Computed values

r2SCAN+rVV10 with HSE06 band edges predicts that α-Al(111) deposited on orthorhombic BeSiN2(010) (remark: this method failed a lab check: a barrier's change between two metals on one substrate) has an n-type Schottky barrier height of 2.78 eV and a p-type Schottky barrier height of 3.73 eV.